Q: What does HSE06 ΔSCF on r²SCAN+rVV10 geometries give for a surface Al atom (bonded to H and 3 O; 0.6 Å above the adsorbate-free surface's top heavy atom; one of 2 alike) beside reacted SiH2 (split into Si (on O) and 2 × H (on Al)) on bare α-Al₂O₃ (0001) substrate (coverage 0.73 per nm²) (remark: its lab check passed, but had no case like this; other products may be lower)?
A: The core-level Al 2p3/2 binding-energy shift (relative to the substrate's own line) is -0.86 eV.